digallium tetraiodide (space group C2, No. 5), Br atom occupying an I lattice site (site 2 of 2), 1 in 16 by r²SCAN => substitution energy -0.4 eV
FrScSe2 (space group P63/mmc), Ra substituting for Fr, 1 in 8 by r²SCAN (remark: doubtful) => substitution energy -0.2 eV
monoclinic lanthanum monosilicate, vanadium atom occupying a Si lattice site, 1 in 4 by GGA-PBEsol => substitution energy 2.0 eV
Ta10Ge5Si (space group F222), W substituting for Ta (4-fold site), 1 in 20 by r²SCAN+D3(BJ) => substitution energy 1.0 eV
UFe2P2 (space group I4/mmm), Zr substituting for U, 1 in 5 by GGA-PBEsol => substitution energy -1.0 eV
silicon(IV) oxide (space group P1, No. 1), Br atom occupying an O lattice site (site 3 of 8), 1 in 32 by LDA (remark: doubtful: it includes the strain energy of another functional's geometry) => substitution energy 5.6 eV
HfTaC2 (space group R-3m, No. 166), Ti atom occupying a Ta lattice site, 1 in 7 by r²SCAN => substitution energy -0.6 eV
CaNiAsN (space group P4/nmm), Ti substituting for Ca, 1 in 8 by rev-vdW-DF2 (remark: doubtful: it includes the strain energy of another functional's geometry) => substitution energy 0.6 eV
Cu2Ti3O8 (space group C2/m, No. 12), Zr atom occupying a Ti lattice site (site 1 of 2), 1 in 6 by PET-OMat-S+D3(BJ) (machine-learned potential) (remark: not the ground state) => substitution energy -0.4 eV
Nb4W2RuCu (space group R-3m, No. 166), Mo atom occupying a W lattice site, 1 in 8 by PET-OMat-S (machine-learned potential) => substitution energy -0.2 eV
A15 Cr3Ir, W atom occupying an Ir lattice site, 1 in 8 by r²SCAN => substitution energy 0.8 eV
θ-tantalum(III) nitride, Ga atom occupying a Ta lattice site, 1 in 18 by HSE => substitution energy 4.9 eV
Ta5B2Si (space group Fmmm, No. 69), In atom occupying a Si lattice site, 1 in 4 by r²SCAN+D3(BJ)-ATM+SOC => substitution energy 3.5 eV
TaMo3Se6Te2 (space group P3m1, No. 156), vanadium atom occupying a Mo lattice site (site 2 of 3), 1 in 9 by r²SCAN+rVV10 => substitution energy -0.1 eV
BaMgPt2Al (space group I-4m2, No. 119), Pd atom occupying a Pt lattice site, 1 in 10 by PET-OMat-S (machine-learned potential) => substitution energy 0.5 eV
B8 magnesium telluride, Re atom occupying a Mg lattice site, 1 in 18 by r²SCAN+rVV10 (remark: doubtful: it includes the strain energy of another functional's geometry) => substitution energy 4.9 eV